With LDA, we obtain for HgZnTe2 (P-4m2) (remark: without LO-TO splitting) a highest optical phonon frequency at Γ of 181 cm-1.